With MACE-MPA-0 (machine-learned potential), we obtain for YZrGe (I4/mmm, tetragonal) a lowest optical phonon at the zone centre (negative if imaginary) of 80.79 cm⁻¹.
Calculations on Hf9Ta2NbO3 (P-3m1) with DFT-PBEsol yield a density of states within about 0.4 eV of the Fermi level of 0.664 states/eV per atom.